{"formula": "InGa3N2Sb2", "sg": "Cm, no. 8", "case": "(010) facet, film 5.7 angstroms in thickness", "xc": "rev-vdW-DF2", "calculated bandgap [eV]": 0.65}
{"formula": "CaFeB", "sg": "P4/nmm", "case": "neutral Ca interstitial, 24-atom cell", "xc": "GGA-PBEsol", "DOS within ~0.4 eV of EF [states/eV per atom]": 0.751, "spin polarization ratio near the Fermi energy [%]": -27.71, "total magnetic moment per cell [μ_B]": 5.15, "highest spin magnetic moment among all atomic sites [μ_B]": 0.721}
{"formula": "TiP2S6", "sg": "R3", "case": "neutral Li interstitial, 36-atom cell", "xc": "rVV10", "total magnetic moment per cell [μ_B]": 1, "highest spin magnetic moment among all atomic sites [μ_B]": 0.249}
{"formula": "Ta4SiSe8", "sg": "F-43m, no. 216", "case": "Bi dopant on a Si site, substitution level 1/4", "xc": "GGA-PBEsol", "DOS within ~0.4 eV of EF [states/eV per atom]": 0.549}
{"formula": "Sn3Sb2As", "sg": "I4/mmm, no. 139", "case": "(110) facet, film 12.0 angstroms in thickness", "xc": "SCAN+rVV10", "calculated bandgap [eV]": 0.00}
{"formula": "indium vanadate-V", "case": "H dopant on an O site (4-fold site), substitution level 1/32", "xc": "HSE06", "remark": "doubtful: the cells may differ in a second way, such as a distortion that only some of them made, so their differences needn't come from the stated change", "unit-cell edge length a [Å]": 4.754, "b-axis lattice constant [Å]": 5.743, "lattice parameter c [Å]": 5.074, "atomic volume change ΔΩ/Ω0 [%]": 4.673}
{"formula": "In4Al4PAs7", "sg": "R3m, no. 160", "case": "neutral As vacancy defect (site 5 of 7), pure-element reservoirs, 48-atom supercell", "xc": "LDA", "remark": "doubtful: it includes the strain energy of another functional's geometry", "defect formation enthalpy ΔHf [eV]": 2.62}
{"formula": "Ca2PdAl3", "sg": "R-3m, no. 166", "xc": "HSE06", "DOS within ~0.4 eV of EF [states/eV per atom]": 0.392}